| Compound | Symmetry | Method | Remark | Electronic density of states near the Fermi level (within about 0.2 eV) [states/eV per atom] |
|---|---|---|---|---|
| NaCO3 | R-3c | LAK | doubtful: the average over energy may be far from the value at the Fermi level itself, and can even change the other way | 0.825 |